crystal	space group	system	observed	functional	calculated smallest direct gap [eV]
anatase HfO2	I41/amd	(001) surface, 13.2 Å film	bulk HfO2 (phase not stated): smallest direct gap = 5.9 eV	PBEsol	3.608
InScAl2O6	P21/c	(010) surface plane, 5.1-Å-thick slab	-	HSE06	3.706